Relaxed structures from a DFT study of the reaction O-H* + Ta(NtBu)(NMe2)3 → O-Ta(NtBu)(NMe2)2* + HNMe2 (first ligand exchange) on α-cristobalite SiO2(101) with 4.9 single silanols per nm²

They can include metastable forms, forms that only their symmetry keeps from distorting, and reference structures, such as a clean host or a free molecule. Many lattices were held, and may come from another functional. Learned potentials proposed many of the starting structures, and made any amorphous part.

A slab (8 C, 36 H, 3 N, 64 O, 32 Si and 1 Ta atoms), relaxed in r2SCAN+rVV10 with the first 40 atoms held:
144
Lattice="12.8567 0 0 -2.0524 12.6918 0 0 0 30" pbc="T T F"
H 7.08 2.814 6
H 3.353 5.987 6
H -0.375 9.16 6
H 8.755 12.333 6
H 1.73 0.184 6.474
H 10.859 3.357 6.474
H 7.132 6.53 6.474
H 3.405 9.703 6.474
O 5.86 1.102 7.332
O 2.133 4.275 7.332
O 11.262 7.448 7.332
O 7.535 10.621 7.332
Si 6.589 2.542 7.355
Si 2.862 5.715 7.355
Si -0.866 8.888 7.355
Si 8.264 12.061 7.355
Si 2.254 0.294 7.843
O 9.266 0.518 7.774
Si 11.383 3.467 7.843
O 5.539 3.691 7.774
Si 7.656 6.64 7.843
O 1.812 6.864 7.774
Si 3.929 9.813 7.843
O 10.942 10.037 7.774
O 0 2.816 7.898
O 9.129 5.989 7.898
O 5.402 9.162 7.898
O 1.675 12.335 7.898
Si 5.232 0.017 8.345
O 2.383 1.84 8.29
Si 1.505 3.19 8.345
O 11.512 5.013 8.29
Si 10.634 6.363 8.345
O 7.785 8.186 8.29
Si 6.907 9.536 8.345
O 4.058 11.358 8.29
O 7.806 2.577 8.414
O 4.078 5.75 8.414
O 0.351 8.923 8.414
O 9.48 12.096 8.414
Si 10.779 11.239 8.849
Si 9.108 1.719 8.853
O 10.408 2.677 8.866
Si 5.378 4.893 8.853
O 6.681 5.849 8.867
Si 1.649 8.067 8.851
O 2.956 9.018 8.868
O -0.773 12.192 8.867
O 5.251 0.649 9.826
O 1.545 3.829 9.826
O 10.638 6.998 9.831
O 6.94 10.164 9.828
O 10.568 10.66 10.34
O 8.935 1.136 10.351
O 5.182 4.328 10.355
O 1.425 7.509 10.35
O 0.093 2.153 11.226
Si 4.607 0.411 11.282
Si 0.876 3.571 11.266
O 9.204 5.358 11.296
Si 9.995 6.772 11.293
O 5.472 8.534 11.283
Si 6.289 9.935 11.281
O 1.783 11.679 11.293
O 3.586 1.618 11.608
O -0.146 4.773 11.601
O 8.989 7.983 11.647
O 5.277 11.157 11.591
Si 9.429 1.359 11.88
Si 5.672 4.525 11.887
Si 1.938 7.679 11.875
Si 11.098 10.861 11.856
O 3.41 7.04 12.035
O -0.293 10.21 12.027
O 10.897 0.739 12.135
O 7.137 3.89 12.11
O 9.538 2.925 12.246
O -1.615 12.427 12.232
O 5.789 6.087 12.291
O 2.077 9.234 12.312
O 5.795 0.464 12.378
Si 12.45 1.104 12.362
O 2.022 3.575 12.41
Si 8.675 4.286 12.395
O 11.18 6.773 12.394
Si 4.936 7.453 12.37
O 7.448 9.948 12.403
Si 1.23 10.613 12.385
Si 5.057 12.277 12.738
O 8.38 0.587 12.844
Si 3.36 2.734 12.761
O 4.625 3.741 12.842
Si -0.369 5.895 12.751
O 0.909 6.886 12.84
Si 8.789 9.121 12.794
O 10.06 10.118 12.843
O -0.172 1.775 13.834
O 1.374 11.324 13.836
O 8.804 4.891 13.894
O 5.15 8.041 13.874
H 4.892 8.955 14.042
H 0.738 1.721 14.163
O 3.043 2.033 14.191
H 9.69 5.126 14.2
O -0.686 5.17 14.174
O 4.8 11.55 14.151
H -0.405 4.251 14.264
O 8.645 8.484 14.273
H 7.865 7.94 14.43
H 3.66 1.364 14.536
H 1.75 10.861 14.605
H 1.406 8.75 14.889
H 6.773 1.802 15.195
H 5.374 2.839 15.428
H 2.891 8.002 15.504
C 1.901 8.37 15.786
H 8.517 0.414 15.863
C 5.957 2.034 15.893
Ta 4.016 11.806 15.916
N 5.116 0.858 16.133
H 1.308 7.525 16.148
H 0.16 10.463 16.304
N 2.851 10.542 16.409
H 7.554 11.941 16.606
H 3.441 2.023 16.687
H 6.397 2.422 16.822
C 6.661 12.553 16.79
C 2.01 9.455 16.863
C 4.018 1.162 17.044
H 3.353 0.3 17.121
C 0.617 10.008 17.187
N 5.526 11.714 17.166
H -0.038 9.203 17.534
H 8.948 0.594 17.574
H 3.617 8.448 17.92
H 4.392 1.405 18.05
H 0.683 10.765 17.973
C 2.623 8.85 18.13
H 6.657 10.271 18.2
C 5.794 10.933 18.356
H 1.994 8.036 18.504
H 4.928 10.325 18.609
H 2.708 9.609 18.912
H 6.028 11.586 19.209
